{"formula": "Al", "sg": "Fm3̄m, No. 225", "case": "decohesion at a (111) layer of germanium atoms substituting for aluminum, Γ_Ge = 3.63 nm⁻² (1 per 4 primitive 2D cells), cell charge q = 0, cleaved between atomic planes spaced by 2.30 Å", "xc": "r2SCAN meta-GGA", "remark": "not checked against measurements", "relaxed cleavage energy (sum over both faces) [J/m²]": 1.642}
{"formula": "Cu", "sg": "Fm-3m", "case": "cleavage on the (311) plane, cut between atomic planes 1.08 Å apart", "xc": "r2SCAN meta-GGA", "remark": "not checked against measurements", "work of cleavage into two relaxed (1×1) surfaces [J/m²]": 3.70, "rigid W_sep (both faces together, unrelaxed) [J/m²]": 3.81, "σ_max of the rigid traction–separation curve [GPa]": 22.8, "displacement jump at peak traction [Å]": 0.6, "unrelaxed work of separation per bond broken [eV]": 0.36}
{"formula": "C", "sg": "Fd3̄m, No. 227", "case": "cleavage along the (100) plane, interlayer spacing 0.89 Å at the cleavage plane", "xc": "r²SCAN+rVV10 on r²SCAN geometries", "remark": "not checked against measurements", "work of cleavage into two relaxed (1×1) surfaces [J/m²]": 18.49, "rigid W_sep (both faces together, unrelaxed) [J/m²]": 19.22, "maximum traction under rigid separation (estimated at the r2SCAN peak-traction opening) [GPa]": 223.4}
{"formula": "Be", "sg": "P6₃/mmc, No. 194", "case": "cleavage along the (011̄2) plane, interlayer spacing 0.44 Å at the cleavage plane, 2.26 Å × 10.60 Å reconstruction cell", "xc": "RPBE on rescaled r²SCAN geometries", "remark": "not checked against measurements", "Griffith work of fracture after relaxation (both fracture surfaces together, lowest-energy structure identified by r2SCAN) [J/m²]": 3.99}
{"formula": "NiAl", "sg": "Pm3̄m, No. 221", "case": "cleavage along the (111) plane, fracture surfaces ending in Ni and Al layers respectively, originally 0.83 Å apart", "xc": "RPBE on rescaled r²SCAN geometries", "remark": "not checked against measurements", "work of cleavage into two relaxed (1×1) surfaces [J/m²]": 3.68, "rigid W_sep (both faces together, unrelaxed) [J/m²]": 3.94, "maximum traction under rigid separation (estimated at the r2SCAN peak-traction opening) [GPa]": 23.7}
{"formula": "Mo", "sg": "Im3̄m, No. 229", "case": "cleavage along the (211) plane, interlayer spacing 1.29 Å at the cleavage plane", "xc": "RPBE on rescaled r²SCAN geometries", "remark": "not checked against measurements", "work of cleavage into two relaxed (1×1) surfaces [J/m²]": 5.46, "rigid W_sep (both faces together, unrelaxed) [J/m²]": 6.03, "maximum traction under rigid separation (estimated at the r2SCAN peak-traction opening) [GPa]": 35.0}
{"formula": "CoSi₂", "sg": "Fm3̄m, No. 225", "case": "cleavage along the (311) plane, fluorite structure, cleaved between atomic planes 0.40 Å apart, one face Co-terminated and the other Si-terminated", "xc": "r²SCAN+rVV10 on r²SCAN geometries", "remark": "not checked against measurements; may be of another magnetic state; r2SCAN probably overstates the clean faces' magnetism", "work of cleavage into two relaxed (1×1) surfaces [J/m²]": 4.83, "rigid W_sep (both faces together, unrelaxed) [J/m²]": 5.36, "maximum traction under rigid separation (estimated at the r2SCAN peak-traction opening) [GPa]": 32.3}
{"formula": "Nb", "sg": "Im-3m", "case": "cleavage on the (100) plane, cut between atomic planes 1.65 Å apart", "xc": "PBEsol on rescaled r²SCAN geometries", "remark": "not checked against measurements", "work of cleavage into two relaxed (1×1) surfaces [J/m²]": 5.24, "rigid W_sep (both faces together, unrelaxed) [J/m²]": 5.66, "maximum traction under rigid separation (estimated at the r2SCAN peak-traction opening) [GPa]": 30.3}